Simulation summary

amorphous InGaZnO4, O atom (bonded to 2 Ga and 1 Zn; 3.72 Å from the defect) at interstitial H (charge -1; as a hydroxyl; nearest metals Ga at 2.5 Å, In at 2.6 Å, Zn at 2.8 Å, Zn at 2.9 Å and In at 3.1 Å) by r²SCAN (remark: such values missed their lab check; a learned potential made the glass; it may ionize in a larger cell; metals trap two of the electrons, and in HSE06 such forms are almost never as stable as charge +1) -> ¹⁷O quadrupolar coupling constant C_Q 4.63 MHz, EFG tensor asymmetry 0.84